| Compound | System | Theory | Remark | Rh-Cl distance in the transition state (breaking bond) [Å] | Magnitude of the transition state's imaginary frequency (rigid slab) [cm-1] | Net Bader charge on the adsorbate in the transition state [e] | Zero-point correction to the forward barrier [eV] |
|---|---|---|---|---|---|---|---|
| the reaction RhCl(CO)2* → Rh(CO)2* + Cl* on Rh(111) precovered with 6.0 CH3 per nm² | 1.01 nm² cell | rev-vdW-DF2 | the layer rearranges into a higher form than its reference, and a lower one may exist; the search may have missed a lower arrangement of the layer | 2.87 | 47 | -0.57 | -0.02 |